First-principles data

aqueous [Sc(C4H4O6)(H2O)4]⁺, pentagonal bipyramidal, singlet, ligand bound by 1 alcohol OH and 2 carboxyl O, protonated at alcohol O and coordinated alcohol O; ligand, in any protonation state: L-tartrate by ωB97M-V/SMD//B3LYP-D4 with no outer waters => net atomic charge of scandium from intrinsic atomic orbitals 1.43 e, intrinsic atomic orbital charge on the L-tartrate ligand -1.20 e, mean q_IAO per H₂O ligand 0.19 e, IAO charge on the most positive H 0.445 e
aqueous [Sc(C2H5O7P2)(OH)(H2O)3]⁻, distorted octahedral, singlet, ligand bound by 2 phosphoryl O, protonated at alcohol O and phosphoryl O; ligand, in any protonation state: 1-hydroxyethane-1,1-diphosphonate by ωB97M-V/SMD//B3LYP-D4 with no outer waters => net atomic charge of scandium from intrinsic atomic orbitals 1.32 e, intrinsic atomic orbital charge on the 1-hydroxyethane-1,1-diphosphonate ligand -2.21 e, mean q_IAO per H₂O ligand 0.14 e, hydroxo ligand charge q(OH) from IAO population analysis -0.52 e, IAO charge on the most positive H 0.438 e